Simulation summary

compound  case  functional  remark  magnitude of the vacuum potential step across the slab [eV]
freestanding HfO₂ membrane with (100) faces and 6 cation layers, derived from the polar oIII polymorph (Pca2_1)  polar axis c, with 2 HCl taken up on each face per 25 Å² cell  LDA on r²SCAN+rVV10 geometries  not checked against measurements; sensitive to the arrangement of H  0.00
isolated slab with 5 metal-atom layers built from bulk P21/c ZrO₂ in the (1̄11) orientation  with 2 H2O taken up on each face per 44 Å² cell  LDA on r²SCAN+rVV10 geometries  not checked against measurements; sensitive to the arrangement of H  0.00